Computed values

Within HSE06, ordered HgSn$_{0.5}$Si$_{0.5}$As$_{2}$ [No. 121] is found to have a theoretical band gap of 0.0 eV.

BiVCl$_{6}$ [No. 148] (-2% uniaxial strain along [0001]) was studied in LDA, where its theoretical band gap equals 0.0 eV.

Within PBEsol, FeAl$_{4}$ [No. 87] is found to have a volume per atom of 14 A^3/atom.

Within HSE06, Ca$_{2}$CrAs$_{3}$ [No. 2] is found to have a theoretical band gap of 0.0 eV.

A15 V$_{3}$Co (-1% biaxial strain in the (110) plane) was studied in r²SCAN+rVV10, where its volume per atom equals 12 A^3/atom.

Within HSE06, NpNi2Ge2 [P4/mmm] (+1.5% uniaxial strain along [001]) is found to have a spin polarization around the Fermi energy of -12.17 % and a maximum local spin moment of 3.247 Bohr magnetons.

Within SevenNet-0 (machine-learned potential), Ta$_{2}$Au$_{9}$Ni [No. 123] (remark: without LO-TO splitting) is found to have a highest optical phonon frequency at Γ of 126 cm^-1.

Fe2Co3Ga [Cmmm] was studied in PET-OMat-S (machine-learned potential) (remark: without LO-TO splitting), where its highest optical phonon frequency at Γ equals 278 cm^-1.